Computed values

According to r2SCAN, orthorhombic Ni6CrW [Pmm2, no. 25] has a density of states within about 0.4 eV of the Fermi level of 0.837 states/eV per atom and a largest spin moment on one atom of 2.635 μB.